Computed values

A surface Mo atom (bonded to 10 Mo, and to C of the adsorbate; 0.1 Å above the adsorbate-free surface's top heavy atom; one of 2 alike) beside intact adsorbed C2H2 on adsorbate-free Mo(110) (adsorbed at a surface density of 0.89 × 10¹⁴ per cm²) was studied in r2SCAN on r2SCAN+rVV10 geometries, where its ground-state Bader charge of Mo equals 0.28 e and its Bader charge on Mo in the core-hole state, including the charge of the hole equals -0.19 e.